1. Rh [Fm-3m, cubic], randomly placed Hf atoms on Rh sites, 12.0 for every 100 atomic sites of the perfect crystal: DFT-PBEsol typical nearest-neighbour Hf–Hf separation 3.00 Å, typical distance d(Hf–Rh) to the closest Rh atom 2.64 Å, typical nearest-neighbour Rh–Rh separation 2.65 Å
2. W [Im-3m, cubic], randomly placed Hf atoms on W sites, 3.0 for every 100 atomic sites of the perfect crystal: DFT-PBEsol typical nearest-neighbour Hf–Hf separation 5.37 Å, typical distance d(Hf–W) to the closest W atom 2.76 Å, typical nearest-neighbour W–W separation 2.71 Å